## amorphous SiO2 with 4.1 OH/nm², reaction O-H* + Hf(MeCp)2Me(OMe) → O-Hf(MeCp)2(OMe)* + CH4 (Hf(MeCp)2Me(OMe) = methoxo(methyl)bis(methylcyclopentadienyl)hafnium) at a full inhibitor layer of bis(dimethylamino)dimethylsilane (bound by SiMe2(NMe2)2 + H* → SiC4H12N* + C2H7N; 2.1 per nm²), 1.45 nm² cell, gas at 10 Pa
transition-state theory on rev-vdW-DF2//r2SCAN+rVV10 results
remark: not checked against measurements; one patch of a glass that a learned potential made; the slab has a lower form; with estimated vibrations
Arrhenius parameter E_a for the rate constant from the adsorbed state at 250 °C: 1.49 eV
log10 of the forward rate constant from the adsorbed state (s⁻¹) at 250 °C: -1.6
common logarithm of the rate coefficient for the reverse process (per second) at 250 °C: 8.7
log10 of the probability of reaction per gas-surface collision at 250 °C: -13.0

## OH-covered wurtzite CoO(0001) (5.7 bridging OH/nm²) as a model for the native oxide on Co, reaction Ru(dmbd)(CO)3 → Ru(dmbd)(CO)2* + CO (Ru(dmbd)(CO)3 = tricarbonyl(2,3-dimethylbutadiene)ruthenium), 1.40 nm² cell, gas at 10 Pa
transition-state theory on rev-vdW-DF2//r2SCAN+rVV10 results
remark: this method missed its lab check on sticking probabilities; a lower path may exist; this method nearly closes the oxide's gap
Arrhenius parameter E_a for the rate constant from the adsorbed state at 250 °C: 1.02 eV
log10 of the forward rate constant from the adsorbed state (s⁻¹) at 250 °C: 2.0
common logarithm of the rate coefficient for the reverse process (per second) at 250 °C: 5.1
log10 of the probability of reaction per gas-surface collision at 250 °C: -12.0

## pristine Ru(0001), reaction Ru(PhEt)(Et-chd) → Ru(PhEt)* + Et-chd* (Ru(PhEt)(Et-chd) = (1-ethyl-1,4-cyclohexadiene)(ethylbenzene)ruthenium) at a full inhibitor layer of bis(dimethylamino)dimethylsilane (bound by SiMe2(NMe2)2 → SiC6H17N2* + ½ H2; 1.9 per nm²), less one molecule per cell,, 1.57 nm² cell, gas at 10 Pa
transition-state theory on optB88-vdW//r2SCAN+rVV10 results
remark: not checked against measurements; with estimated vibrations
Arrhenius parameter E_a for the rate constant from the adsorbed state at 250 °C: 0.81 eV
log10 of the forward rate constant from the adsorbed state (s⁻¹) at 250 °C: 5.2
log10 of the forward rate per site in s⁻¹ at 250 °C, ignoring the reverse reaction: 4.1

## hydroxylated monoclinic ZrO2(-111) facet bearing 4.5 bridging OH groups per square nanometer, reaction O-H* + RuCp2 → O-Ru(C5H5)* + CpH (RuCp2 = bis(cyclopentadienyl)ruthenium), 1.33 nm² cell, gas at 10 Pa
transition-state theory on ωB97M-V//r2SCAN+rVV10 results
remark: r2SCAN+rVV10 missed its lab check on sticking probabilities
Arrhenius parameter E_a for the rate constant from the adsorbed state at 250 °C: 2.29 eV
log10 of the forward rate constant from the adsorbed state (s⁻¹) at 250 °C: -9.8
common logarithm of the rate coefficient for the reverse process (per second) at 250 °C: 6.5
log10 of the probability of reaction per gas-surface collision at 250 °C: -18.4

## amorphous TiO2 with 4.1 OH per nm², reaction O-H* + HfCl4 → O-HfCl3* + HCl at a full inhibitor layer of bis(dimethylamino)dimethylsilane (bound by SiMe2(NMe2)2 + H* → SiC4H12N* + C2H7N; 2.0 per nm²), less one molecule per cell,, 1.46 nm² cell, gas at 10 Pa
transition-state theory on r2SCAN+rVV10 results
remark: not checked against measurements; from a constrained structure, not a true saddle; one patch of a glass that a learned potential made; with estimated vibrations
Arrhenius parameter E_a for the rate constant from the adsorbed state at 250 °C: 0.35 eV
log₁₀ of the Arrhenius prefactor for the surface reaction starting from the adsorbed state, in s⁻¹, at 250 °C: 13.1
log10 of the forward rate constant from the adsorbed state (s⁻¹) at 250 °C: 9.7
log10 of the probability of reaction per gas-surface collision at 250 °C: 0.0

## pristine W(110), reaction Mo(NMe2)4 → C8H23MoN4* + H* (by C-H scission; Mo(NMe2)4 = tetrakis(dimethylamido)molybdenum) at a full inhibitor layer of butanethiol (bound by BuSH → C4H9* + S* + ½ H2; 2.7 per nm²), 1.48 nm² cell, gas at 10 Pa
transition-state theory on optB88-vdW//r2SCAN+rVV10 results
remark: not checked against measurements; with estimated vibrations
Arrhenius parameter E_a for the rate constant from the adsorbed state at 250 °C: 1.00 eV
log10 of the forward rate constant from the adsorbed state (s⁻¹) at 250 °C: -1.0
common logarithm of the rate coefficient for the reverse process (per second) at 250 °C: 5.4
log10 of the probability of reaction per gas-surface collision at 250 °C: -9.4

## surface-chlorinated (-111)-oriented monoclinic HfO2 carrying 2.3 terminally bound and 6.9 bridge-bonded Cl per nm², reaction Cl* + SiMe3(NMe2) → NMe2* + SiMe3Cl (SiMe3(NMe2) = (dimethylamino)trimethylsilane), 1.31 nm² cell, gas at 10 Pa
transition-state theory on optB88-vdW//r2SCAN+rVV10 results
remark: r2SCAN+rVV10 missed its lab check on sticking probabilities; includes the strain of a crowded layer
Arrhenius parameter E_a for the rate constant from the adsorbed state at 250 °C: 2.77 eV
log10 of the forward rate constant from the adsorbed state (s⁻¹) at 250 °C: -16.9
common logarithm of the rate coefficient for the reverse process (per second) at 250 °C: -10.7
log10 of the probability of reaction per gas-surface collision at 250 °C: -28.9

## pristine Mo(110), reaction InCp → In* + C5H5* (InCp = (cyclopentadienyl)indium), 1.12 nm² cell, gas at 10 Pa
transition-state theory on optB88-vdW//r2SCAN+rVV10 results
remark: r2SCAN+rVV10 missed its lab check on sticking probabilities; a higher saddle may lie on the way; the adsorbed molecule has a nearly broken bond
Arrhenius parameter E_a for the rate constant from the adsorbed state at 250 °C: 0.03 eV
log10 of the forward rate constant from the adsorbed state (s⁻¹) at 250 °C: 12.5

## β-Si3N4(0001) with 6.0 OH and 6.0 NH per nm², reaction O-H* + MoO2Cl2 → O-MoO2Cl* + HCl at a full inhibitor layer of bis(dimethylamino)dimethylsilane (bound by SiMe2(NMe2)2 + H* → SiC4H12N* + C2H7N; 2.0 per nm²), 1.50 nm² cell, gas at 10 Pa
transition-state theory on rev-vdW-DF2//r2SCAN+rVV10 results
remark: not checked against measurements; an unconfirmed saddle; the slab has a lower form; with estimated vibrations
Arrhenius parameter E_a for the rate constant from the adsorbed state at 400 °C: 1.80 eV
log10 of the forward rate constant from the adsorbed state (s⁻¹) at 400 °C: -0.2
common logarithm of the rate coefficient for the reverse process (per second) at 400 °C: 7.2
log10 of the probability of reaction per gas-surface collision at 400 °C: -14.8

## amorphous Al2O3 with 7.2 OH per nm², reaction [C6H5N]H* + Hf(NMe2)4 → [C6H5N]Hf(NMe2)3* + HNMe2 (Hf(NMe2)4 = tetrakis(dimethylamido)hafnium) at a full inhibitor layer of aniline (bound by aniline + OH* → C6H6N* + H2O; 4.5 per nm²), less one molecule per cell,, 1.11 nm² cell, gas at 10 Pa
transition-state theory on ωB97M-V//r2SCAN+rVV10 results
remark: not checked against measurements; one patch of a glass that a learned potential made; the slab has a lower form; with estimated vibrations
Arrhenius parameter E_a for the rate constant from the adsorbed state at 250 °C: 1.68 eV
log10 of the forward rate constant from the adsorbed state (s⁻¹) at 250 °C: -7.3
common logarithm of the rate coefficient for the reverse process (per second) at 250 °C: 6.7
log10 of the probability of reaction per gas-surface collision at 250 °C: -19.3

## amorphous Si2N2O surface model with NH2, OH and NH groups at respective areal densities of 1.7, 3.4 and 3.4 nm⁻², reaction N-H* + SnCl4 → N-SnCl3* + HCl, 1.18 nm² cell, gas at 10 Pa
transition-state theory on rev-vdW-DF2//r2SCAN+rVV10 results
remark: this method missed its lab check on sticking probabilities; a higher saddle may lie on the way; an upper limit; its edge-sharing tetrahedra may be unusually reactive; one patch of a glass that a learned potential made; the slab has a lower form
Arrhenius parameter E_a for the rate constant from the adsorbed state at 250 °C: 0.72 eV
log10 of the forward rate constant from the adsorbed state (s⁻¹) at 250 °C: 6.1
log10 of the probability of reaction per gas-surface collision at 250 °C: -3.3

## clean TiN(100), reaction [C2H5S]* + Ru(tmm)(CO)3 → [C2H5S]Ru(tmm)(CO)2* + CO (Ru(tmm)(CO)3 = tricarbonyl(trimethylenemethane)ruthenium) at a full inhibitor layer of ethanethiol (bound by EtSH → C2H5S* + ½ H2; 5.0 per nm²), 1.78 nm² cell, gas at 10 Pa
transition-state theory on r2SCAN+rVV10 results
remark: not checked against measurements; an unconfirmed saddle; its electronic state is in doubt; other bonds change too; with estimated vibrations
Arrhenius parameter E_a for the rate constant from the adsorbed state at 250 °C: 2.04 eV
log₁₀ of the Arrhenius prefactor for the surface reaction starting from the adsorbed state, in s⁻¹, at 250 °C: 11.3
log10 of the forward rate constant from the adsorbed state (s⁻¹) at 250 °C: -8.4

## bare Cu(111), reaction RuCp2 → C10H9Ru* + H* (by C-H scission; RuCp2 = bis(cyclopentadienyl)ruthenium) at a full inhibitor layer of aniline (bound by aniline → C6H6N* + ½ H2; 5.4 per nm²), less one molecule per cell,, 1.48 nm² cell, gas at 10 Pa
transition-state theory on optB88-vdW//r2SCAN+rVV10 results
remark: not checked against measurements; a higher saddle may lie on the way; with estimated vibrations
Arrhenius parameter E_a for the rate constant from the adsorbed state at 250 °C: 3.55 eV
log10 of the forward rate constant from the adsorbed state (s⁻¹) at 250 °C: -21.5
common logarithm of the rate coefficient for the reverse process (per second) at 250 °C: 4.5
log10 of the probability of reaction per gas-surface collision at 250 °C: -31.7

## amorphous MoO3 surface bearing 4.1 OH groups per square nanometer, a model of the native oxide on Mo metal, reaction OH* + aniline → NHPh* + H2O, 1.46 nm² cell, gas at 10 Pa
transition-state theory on HSE06-D3(BJ)//r2SCAN+rVV10 results
remark: r2SCAN+rVV10 missed its lab check on sticking probabilities; an electron probably moves on adsorption; an upper limit; one patch of a glass that a learned potential made; the adsorbed molecule is an ion; with estimated vibrations
Arrhenius parameter E_a for the rate constant from the adsorbed state at 250 °C: 1.68 eV
log10 of the forward rate constant from the adsorbed state (s⁻¹) at 250 °C: -4.4

## amorphous InGaZnO4 with 6.9 OH/nm², reaction O-H* + HfCl4 → O-HfCl3* + HCl at a full inhibitor layer of (dimethylamino)trimethylsilane (bound by SiMe3(NMe2) + H* → SiC3H9* + C2H7N; 3.4 per nm²), 1.16 nm² cell, gas at 10 Pa
transition-state theory on optB88-vdW//r2SCAN+rVV10 results
remark: not checked against measurements; from a constrained structure, not a true saddle; one patch of a glass that a learned potential made; the slab has a lower form; the true top may be higher; with estimated vibrations
Arrhenius parameter E_a for the rate constant from the adsorbed state at 250 °C: 1.60 eV
log10 of the forward rate constant from the adsorbed state (s⁻¹) at 250 °C: -4.9
log10 of the probability of reaction per gas-surface collision at 250 °C: -17.7

## amorphous WO3 with 4.1 OH/nm² (model of the native oxide on W), reaction O-H* + HfI4 → O-HfI3* + HI, 1.46 nm² cell, gas at 10 Pa
transition-state theory on rev-vdW-DF2//r2SCAN+rVV10 results
remark: this method missed its lab check on sticking probabilities; one patch of a glass that a learned potential made
Arrhenius parameter E_a for the rate constant from the adsorbed state at 250 °C: 0.47 eV
log10 of the forward rate constant from the adsorbed state (s⁻¹) at 250 °C: 7.9
common logarithm of the rate coefficient for the reverse process (per second) at 250 °C: 6.3
log10 of the probability of reaction per gas-surface collision at 250 °C: -0.7

## Si(100)-(2×1), with one Cl on each dimer atom, reaction Cl* + Si2H6 → H* + SiH2(SiH3)Cl, 1.18 nm² cell, gas at 10 Pa
transition-state theory on r2SCAN+rVV10 results
remark: this method missed its lab check on sticking probabilities; a lower, reacted state exists
Arrhenius parameter E_a for the rate constant from the adsorbed state at 250 °C: 1.56 eV
log₁₀ of the Arrhenius prefactor for the surface reaction starting from the adsorbed state, in s⁻¹, at 250 °C: 11.1
log10 of the forward rate constant from the adsorbed state (s⁻¹) at 250 °C: -3.9
common logarithm of the rate coefficient for the reverse process (per second) at 250 °C: -0.3
log10 of the probability of reaction per gas-surface collision at 250 °C: -17.6

## 4H-SiC(0001), with one OH on each top Si atom, reaction O-H* + Ru(EtCp)2 → O-Ru(EtCp)* + EtCpH (Ru(EtCp)2 = bis(ethylcyclopentadienyl)ruthenium), 0.98 nm² cell, gas at 10 Pa
transition-state theory on ωB97M-V//r2SCAN+rVV10 results
remark: r2SCAN+rVV10 missed its lab check on sticking probabilities; a higher saddle may lie on the way; crowded by its periodic images; on the hexagonally stacked one of this polytype's two terraces; the saddle covers only part of the step
Arrhenius parameter E_a for the rate constant from the adsorbed state at 250 °C: 2.99 eV
log10 of the forward rate constant from the adsorbed state (s⁻¹) at 250 °C: -17.3
common logarithm of the rate coefficient for the reverse process (per second) at 250 °C: 10.3
log10 of the probability of reaction per gas-surface collision at 250 °C: -27.3